Calculated properties

With LDA, we obtain for an NbOI2-type monolayer of TaOFCl (F above, Cl below) (relaxed from a polar start) (remark: the same calculation in r2SCAN+rVV10 missed its lab check; it has no polar well) a polar displacement of the metal sublattice along the M–O chain axis of 0.000 Å.